Relaxed structures from a DFT study of the aqueous oxidation of the Si-Si bond of Si(OH)3-SiH2CH3 (a cluster model of carbon-doped silicon) by H2O2; 3 further explicit waters, multistep oxidation

They can include metastable forms and fragments. Learned potentials proposed many of the starting structures.

The reactants' complex (1 C, 16 H, 8 O and 2 Si atoms, singlet), relaxed in B3LYP-D4 in a continuum of water:
27
pbc="F F F"
C 0.947 2.115 -3.239
Si -0.385 2.713 -2.06
Si -0.767 1.117 -0.397
O -1.163 -0.299 -1.14
O 0.552 0.854 0.583
O -1.945 1.641 0.636
O -0.163 -0.319 2.915
O -1.581 -0.373 2.654
O -1.517 -2.291 0.724
O 0.977 -2.635 1.769
O 2.256 -1.082 -0.122
H 1.882 1.914 -2.692
H 0.631 1.183 -3.733
H 1.155 2.868 -4.016
H -1.655 2.979 -2.793
H 0.023 3.989 -1.409
H 1.33 -3.352 2.318
H 1.24 0.201 0.268
H -2.031 1.106 1.455
H 0.177 0.201 2.134
H -1.668 -1.151 2.038
H -2.139 -3.03 0.64
H -0.651 -2.679 0.992
H -1.313 -1.087 -0.561
H 0.682 -1.933 2.39
H 1.941 -1.734 0.548
H 3.186 -0.917 0.098

The products' complex (1 C, 16 H, 8 O and 2 Si atoms, singlet), relaxed in B3LYP-D4 in a continuum of water:
27
pbc="F F F"
C 3.411 -1.921 1.709
Si 1.86 -2.909 1.964
Si -0.025 -0.885 0.497
O -0.048 0.305 1.626
O -1.541 -1.252 -0.001
O 0.577 -2.224 1.176
O 0.949 -0.487 -0.758
O -0.962 2.577 0.386
O -3.026 0.993 -0.489
O 0.221 1.847 -1.963
O -2.146 1.178 -3.102
H 3.288 -0.894 2.091
H 4.252 -2.39 2.246
H 3.67 -1.866 0.639
H 2.005 -4.289 1.436
H 1.515 -2.994 3.406
H -0.342 1.196 1.316
H -2.154 -0.496 -0.17
H -3.92 1.119 -0.136
H -2.594 1.068 -2.231
H -0.46 2.534 -0.464
H -0.919 3.496 0.69
H -2.461 1.691 -0.081
H 0.749 0.352 -1.244
H 0.82 2.331 -2.552
H -2.132 0.291 -3.492
H -0.587 1.628 -2.497

An intermediate (1 C, 16 H, 8 O and 2 Si atoms, singlet), relaxed in B3LYP-D4 in a continuum of water:
27
pbc="F F F"
C -1.212 -3.058 1.043
Si -1.577 -2.183 -0.579
Si -0.455 -0.126 -0.72
O 0.886 0.16 0.239
O -1.212 1.271 -1.223
O -1.564 0.318 1.057
O 0.329 -0.589 -2.211
O 1.149 0.472 -2.802
O -1.431 2.884 1.747
O 3.246 -0.238 -1.169
O 1.226 2.725 1.177
H -1.544 -2.457 1.904
H -1.728 -4.031 1.084
H -0.13 -3.238 1.147
H -1.196 -3.073 -1.712
H -3.041 -1.932 -0.71
H 1.751 -0.05 -0.182
H -0.969 1.539 -2.122
H -1.23 -0.131 1.85
H 3.631 -1.124 -1.264
H 2.026 0.29 -2.387
H -1.573 1.294 1.293
H -1.864 3.474 1.111
H -0.46 2.972 1.567
H 3.994 0.348 -0.971
H 1.794 2.696 1.961
H 1.156 1.787 0.873

An intermediate (1 C, 16 H, 8 O and 2 Si atoms, singlet), relaxed in B3LYP-D4 in a continuum of water:
27
pbc="F F F"
C -1.714 -2.922 -1.5
Si -0.432 -2.793 -0.125
Si 0.431 -0.589 -0.047
O 1.526 -0.067 1.147
O 0.03 0.613 -1.173
O -0.973 -0.03 0.94
O 1.722 -1.275 -1.106
O 2.633 -0.26 -1.684
O -1.119 2.344 1.59
O 1.373 2.386 2.296
O -1.172 3.023 -0.909
H -1.249 -2.722 -2.478
H -2.171 -3.925 -1.532
H -2.517 -2.182 -1.348
H -1.099 -3.111 1.177
H 0.596 -3.855 -0.319
H 2.445 -0.305 0.952
H 0.695 0.666 -1.88
H -1.149 -0.582 1.716
H 1.507 1.472 1.93
H 2.809 -0.648 -2.558
H -1.097 1.287 1.336
H -1.168 2.786 0.677
H -0.177 2.505 1.937
H 1.537 2.312 3.249
H -0.717 2.16 -1.098
H -0.55 3.712 -1.189
